Computed values

Task: estimate the rigid-ion Morse (force field) result for titanium orthosilicate (TiSiO₄) in P2 (+3% uniaxial strain along [001]).
Answer: V/N 16 Å³ per atom

Task: estimate the BLYP result for InZn in Pmma (remark: doubtful: it relaxed to a cell whose proportions differ from the given one's by over 8%).
Answer: V/N 25 Å³ per atom